Computed values

When the initial uptake of (cyclopentadienyl)trimethoxohafnium with no inhibitor on bare Cu(111) versus AlN(0001), with NH2 on three in four of the top Al atoms and NH3 on the rest (precursor at 10 Pa) is calculated with transition-state theory on optB88-vdW//r2SCAN+rVV10 (no better than guessing on published processes) (remark: r2SCAN+rVV10 missed its lab check on sticking probabilities; first steps on ideal surfaces, not a film's selectivity; the limits are for a further step that takes 1 s or no time; this approach missed its lab check on selectivity; uptake on AlN may be too low), the lower bound on log10 of the ratio of uptake rates, Cu(111) to AlN, at 150 °C is 8.5, the lower bound on log10 of the ratio of uptake rates, Cu(111) to AlN, at 250 °C is 4.8, the lower bound on log10 of the ratio of uptake rates, Cu(111) to AlN, at 350 °C is 2.3, the upper end of the range of log10(rate on Cu(111) / rate on AlN) for uptake at 150 °C is 10.1, the upper end of the range of log10(rate on Cu(111) / rate on AlN) for uptake at 250 °C is 8.4 and the upper end of the range of log10(rate on Cu(111) / rate on AlN) for uptake at 350 °C is 7.3.